First-principles data

According to r²SCAN+rVV10, YSn2Te4 (Cmcm) has a mean Bader basin volume (Y) of 17.6 Å³, a mean Bader basin volume (Sn) of 23.6 Å³ and a mean Bader basin volume (Te) of 39.7 Å³.
At the r2SCAN level, Zr4GaSn (P4/mcc) shows a mean Bader basin volume (Zr) of 19.9 Å³, a mean Bader basin volume (Ga) of 23.1 Å³ and a mean Bader basin volume (Sn) of 27.2 Å³.